First-principles data

We ran SevenNet-l3i5 (machine-learned potential) on tetragonal Al4Ni2PtCo in I4/mmm, tetragonal and found that its elastic constant C44 is 75.72 GPa.
We ran PET-OMat-S (machine-learned potential) on rhombohedral Zr2Hf2N3 in R3m, rhombohedral and found that its elastic constant C44 is 69.94 GPa, its VRH Poisson's ratio is 0.290, its longitudinal sound velocity vl (polycrystalline) is 5.625 km s⁻¹, its speed of sound (shear waves, polycrystal) is 3.061 km s⁻¹ and its Debye temperature (elastic) is 425.6 K.
We ran EAM (force field) on tetragonal Ni5PtCoFe7 in P4mm, tetragonal and found that its elastic constant C44 is 99.01 GPa, its VRH Poisson's ratio is 0.353, its longitudinal sound velocity vl (polycrystalline) is 4.608 km s⁻¹, its speed of sound (shear waves, polycrystal) is 2.194 km s⁻¹ and its Debye temperature (elastic) is 325.1 K.
When rhombohedral LaCd2SbO6 in R-3, rhombohedral is calculated with MACE-MPA-0 (machine-learned potential), the elastic constant C44 is 52.98 GPa, the VRH Poisson's ratio is 0.306, the longitudinal sound velocity vl (polycrystalline) is 5.511 km s⁻¹, the speed of sound (shear waves, polycrystal) is 2.913 km s⁻¹ and the Debye temperature (elastic) is 396.9 K.
When SbGaS3 in R3c (at 0.5 GPa) is calculated with GGA-PBEsol, the elastic constant C44 is 1.75 GPa.
We ran MACE-MPA-0 (machine-learned potential) on ZnCdSn2O6 in R3 and found that its elastic constant C44 is 17.78 GPa, its VRH Poisson's ratio is 0.374, its longitudinal sound velocity vl (polycrystalline) is 5.130 km s⁻¹, its speed of sound (shear waves, polycrystal) is 2.304 km s⁻¹ and its Debye temperature (elastic) is 332.0 K.
We ran PET-OMat-S (machine-learned potential) on trigonal CdHgS2 in P3m1, trigonal and found that its elastic constant C44 is 14.43 GPa.
When Sn3S2Se in P-3m1 is calculated with MACE-MPA-0 (machine-learned potential), the elastic constant C44 is 33.18 GPa, the VRH Poisson's ratio is 0.332, the longitudinal sound velocity vl (polycrystalline) is 3.880 km s⁻¹, the speed of sound (shear waves, polycrystal) is 1.944 km s⁻¹ and the Debye temperature (elastic) is 219.2 K.
When cubic Rh in Fm-3m, cubic is calculated with revTPSS, the elastic constant C44 is 219.9 GPa. Measurements on it find a C44 of 184 GPa (fcc, 300 K).
We ran MACE-MPA-0 (machine-learned potential) on ScY2AlO6 in R3 and found that its elastic constant C44 is 74.94 GPa, its VRH Poisson's ratio is 0.307, its longitudinal sound velocity vl (polycrystalline) is 7.492 km s⁻¹, its speed of sound (shear waves, polycrystal) is 3.954 km s⁻¹ and its Debye temperature (elastic) is 568.4 K.
We ran PET-OMat-S (machine-learned potential) on Fe4GeSi3 in R3 and found that its elastic constant C44 is 118.5 GPa.
When TiIr2Al in P4/mmm is calculated with MACE-MPA-0 (machine-learned potential), the elastic constant C44 is 92.78 GPa, the VRH Poisson's ratio is 0.338, the longitudinal sound velocity vl (polycrystalline) is 5.428 km s⁻¹, the speed of sound (shear waves, polycrystal) is 2.685 km s⁻¹ and the Debye temperature (elastic) is 368.0 K.